Simulation summary

Crystal & Symmetry & Functional & La 5d orbital occupancy per atom & Band center ε_5d − E$_F$ of occupied La states [eV] & La 4f orbital occupancy per atom & Band center ε_4f − E$_F$ of occupied La states [eV] & Pd 4d orbital occupancy per atom & Band center ε_4d − E$_F$ of occupied Pd states [eV] \\
\hline
AlPdLaSi$_2$ & I$\bar{4}$m2 & DFT-r2SCAN & 2.4 & -3.13 & 0.2 & -2.21 & 9.2 & -4.24 \\